Calculated properties

| formula | system | theory | remark | result |
|---|---|---|---|---|
| gas-phase reaction Sb(NCO)3 → Sb(NCO)2 + NCO | - | CCSD(T)//PBE0-D3(BJ) | not checked against measurements | enthalpy of bond dissociation at 298 K 330.1 kJ/mol |
| bare tetragonal W2N(001), of the β-Mo2N type | - | RPBE ΔSCF on r2SCAN+rVV10 geometries | its lab check passed, but had no case like this; the surface is metastable, as it has a lower form | bulk N 1s BE (interior line, vs. EF, calibrated to one measured peak) 398.59 eV |
| bare monoclinic WO3(001) | ordered monolayer of the carboxylic acid C7H6O2 (R-COOH → RCOO* + H*, R = phenyl, H* on a surface anion), 1.84 molecules per nm², 1 per cell | rev-vdW-DF2 | this kind of calculation missed its lab check; such tilts were far too large; protons moved, so the layer isn't quite the equation's product | angle between the chain axis and the surface normal 56 ° |
| an N vacancy near the interface of SiO2 on the polar faces of GaN | 5.9 Å into the GaN from interface 2, the N face, (000-1), of GaN against SiO2, total charge +2, reaction: H in the N vacancy → the vacancy + H on a nearby anion | r2SCAN | one path at one site in one model; not checked against measurements | ΔE‡ (forward) 2.20 eV; activation energy of the reverse reaction 1.29 eV; EFS − EIS 0.91 eV |
| amorphous MoO3 surface bearing 4.1 OH groups per square nanometer, a model of the native oxide on Mo metal | reaction [C6H6N]* + MoO2Cl2 → Cl* + [C6H6N]MoO2Cl at a full inhibitor layer of aniline (bound by aniline + OH* → C6H6N* + H2O; 2.7 per nm²), surface cell area 1.46 nm² | optB88-vdW//r2SCAN+rVV10 | not checked against measurements; one patch of a glass that a learned potential made | energy change of reaction from isolated reactants to adsorbed products -0.68 eV; reaction energy to the fully separated products, referenced to the separated reactants 0.49 eV |
| F-terminated amorphous Al2O3 (7.2 F nm⁻²) | surface Al atom (bonded to F and 3 O; 1.6 Å below the adsorbate-free surface's top heavy atom) beside intact adsorbed ClF3, adsorbate coverage of 0.90 per nm² | r2SCAN on r2SCAN+rVV10 geometries | one small patch, and a learned potential made the glass; the surface is metastable, as it has a lower form; partly dissociated, with a bond stretched by over 18%; a bond of the surface opens | Bader atomic charge q(Al) in the electronic ground state 2.49 e; net Bader charge of the core-ionized aluminum atom, core-hole charge included 2.96 e |
| diamond (C) | Ti substitutional (TiC), charge -1, spin 1/2, about D2d symmetry, nucleus: C with 4 C at 1.49 to 1.56 Å, 2.57 Å from the atom with the most spin, mean of 8 alike | HSE06 | - | smallest-magnitude principal component of the carbon-13 HFC tensor 33.5 MHz; middle principal component of the carbon-13 HFC tensor (ordered by magnitude) 33.8 MHz; largest-magnitude principal value of the ¹³C hyperfine tensor 37.9 MHz; core contribution to A_iso(¹³C) -0.24 MHz |
| interstitial Ir atom in fluorinated silicate glass (SiOF) containing 7% F | net charge -1, Fermi energy at midgap, cell average over ground-state sites | r2SCAN | not checked against measurements; the glass is a bond-switching model | solution energy referenced to bulk Ir 6.11 eV; solution energy referenced to the isolated Ir atom -0.99 eV |